Computed values

Task: estimate the G0W0@ωB97X-D3(BJ)//ωB97X-D3(BJ) result for gaseous SnH2(iPr) (name: dihydrido(isopropyl)tin) (remark: not checked against measurements).
Answer: vertical ionization energy from occupied level 13 (counted from the HOMO, degenerate levels as one) 16.5 eV, vertical ionization energy from occupied level 14 (counted from the HOMO, degenerate levels as one) 19.2 eV, vertical ionization energy from occupied level 15 (counted from the HOMO, degenerate levels as one) 22.4 eV and vertical ionization energy from occupied level 16 (counted from the HOMO, degenerate levels as one) 24.8 eV

Task: estimate the G0W0@ωB97X-D3(BJ)//ωB97X-D3(BJ) result for gaseous Al(iPr)Cl (name: chloro(isopropyl)aluminium) (remark: not checked against measurements).
Answer: vertical ionization energy from occupied level 13 (counted from the HOMO, degenerate levels as one) 19.3 eV, vertical ionization energy from occupied level 14 (counted from the HOMO, degenerate levels as one) 22.5 eV, vertical ionization energy from occupied level 15 (counted from the HOMO, degenerate levels as one) 24.6 eV and vertical ionization energy from occupied level 16 (counted from the HOMO, degenerate levels as one) 24.7 eV

Q: What does G0W0@ωB97X-D3(BJ)//ωB97X-D3(BJ) give for gaseous InMe(OH) (name: hydroxo(methyl)indium) (remark: not checked against measurements)?
A: The vertical ionization energy from occupied level 13 (counted from the HOMO, degenerate levels as one) is 29.2 eV.

Q: What does G0W0@ωB97X-D3(BJ)//ωB97X-D3(BJ) give for gaseous SiF3(NMe2) (name: (dimethylamino)trifluorosilane)?
A: The vertical ionization energy from occupied level 13 (counted from the HOMO, degenerate levels as one) is 19.7 eV.

Q: What does G0W0@ωB97X-D3(BJ)//ωB97X-D3(BJ) give for gaseous Mo(allyl)(CO) (name: (allyl)(carbonyl)molybdenum) (remark: not checked against measurements; a ground state's spin is unsure)?
A: The vertical ionization energy from occupied level 13 (counted from the HOMO, degenerate levels as one) is 17.0 eV, the vertical ionization energy from occupied level 14 (counted from the HOMO, degenerate levels as one) is 18.5 eV, the vertical ionization energy from occupied level 15 (counted from the HOMO, degenerate levels as one) is 21.3 eV, the vertical ionization energy from occupied level 16 (counted from the HOMO, degenerate levels as one) is 24.7 eV and the vertical ionization energy from occupied level 17 (counted from the HOMO, degenerate levels as one) is 32.1 eV.

Task: estimate the G0W0@ωB97X-D3(BJ)//ωB97X-D3(BJ) result for gaseous RhCl2(OH) (name: dichloro(hydroxo)rhodium) (remark: not checked against measurements; a ground state's spin is unsure).
Answer: vertical ionization energy from occupied level 13 (counted from the HOMO, degenerate levels as one) 31.5 eV

Q: What does G0W0@ωB97X-D3(BJ)//ωB97X-D3(BJ) give for gaseous Ni(CO)(PF3) (name: carbonyl(trifluorophosphine)nickel) (remark: not checked against measurements)?
A: The vertical ionization energy from occupied level 13 (counted from the HOMO, degenerate levels as one) is 19.2 eV, the vertical ionization energy from occupied level 14 (counted from the HOMO, degenerate levels as one) is 19.4 eV, the vertical ionization energy from occupied level 15 (counted from the HOMO, degenerate levels as one) is 22.5 eV, the vertical ionization energy from occupied level 16 (counted from the HOMO, degenerate levels as one) is 35.0 eV, the vertical ionization energy from occupied level 17 (counted from the HOMO, degenerate levels as one) is 38.2 eV and the vertical ionization energy from occupied level 18 (counted from the HOMO, degenerate levels as one) is 39.7 eV.

Task: estimate the G0W0@ωB97X-D3(BJ)//ωB97X-D3(BJ) result for gaseous ZrCl(OMe)3 (name: chlorotrimethoxozirconium) (remark: not checked against measurements).
Answer: vertical ionization energy from occupied level 13 (counted from the HOMO, degenerate levels as one) 37.7 eV